Calculated properties

Calculations on TiCo$_6$Al$_5$ in Cmmm with GGA-PBEsol yield a N(E) within ~0.4 eV of E$_F$ of 0.606 states/eV per atom, a G$_{Hill}$ of 97.49 GPa, a Young's modulus (Voigt–Reuss–Hill average) of 250.8 GPa, a Poisson's ratio from the Hill-averaged bulk and shear moduli of 0.286, a speed of sound (longitudinal, polycrystalline) of 7.094 km/s and a transverse elastic wave velocity in the polycrystal of 3.882 km/s. Calculations on Cs3KRb2O6 in Imm2, orthorhombic with r2SCAN meta-GGA yield a directional harmonic mean hole mass ⟨1/m$_h$*⟩⁻¹ of 1.983 m₀. With N12, we obtain for Sc$_2$CuGe$_3$ in P$\bar{6}$m2 a N(E) within ~0.2 eV of E$_F$ of 0.431 states/eV per atom. Calculations on Hg3SnSe2Br6 in C2/m with r2SCAN meta-GGA yield a directional harmonic mean hole mass ⟨1/m$_h$*⟩⁻¹ of 0.892 m₀. Calculations on RbCaH$_3$ in Pm$\bar{3}$m with TPSS yield a calculated minimum direct band gap of 3.663 eV. Calculations on CaCoAgSi$_2$ in I$\bar{4}$m2 with HSE06 hybrid DFT yield a N(E) within ~0.2 eV of E$_F$ of 0.272 states/eV per atom, a spin polarization ratio near the Fermi energy of -9.39 %, a G$_{Hill}$ of 51.88 GPa, a Young's modulus (Voigt–Reuss–Hill average) of 128.9 GPa, a single-crystal elastic constant C11 of 155.3 GPa and a single-crystal elastic constant C12 of 25.75 GPa. Calculations on Lu$_3$In$_3$Se$_2$S$_4$ in P1 with GGA-PBEsol yield a directional harmonic mean hole mass ⟨1/m$_h$*⟩⁻¹ of 0.336 m₀, a G$_{Hill}$ of 19.23 GPa, a Young's modulus (Voigt–Reuss–Hill average) of 48.17 GPa, a Poisson's ratio from the Hill-averaged bulk and shear moduli of 0.253 and a speed of sound (longitudinal, polycrystalline) of 2.988 km/s. Calculations on alpha-O in C2/m with DFT-LDA yield a calculated E$_{gap}$ of 0.92 eV.